Q: What does r²SCAN give for SnCSi6 in P-42m?
A: The elastic constant C44 is 72.30 GPa, the Poisson's ratio (Hill average) is 0.240, the Vickers hardness (empirical estimate) is 9.458 GPa, the longitudinal speed of sound in a polycrystal is 7.415 km/s, the transverse speed of sound in a polycrystal is 4.339 km/s and the elastic Debye temperature is 540.0 K.

Task: estimate the LDA result for Ba2GaTaO6 in Fm-3m.
Answer: volume 12.7 Å³/atom

Task: estimate the SOGGA result for ordered HgBe2S1.5Se1.5 in P3m1 (remark: without LO-TO splitting).
Answer: top optical phonon 639 cm-1

Task: estimate the TM result for SnZnS2 in P-3m1.
Answer: energy of formation -0.46 eV/atom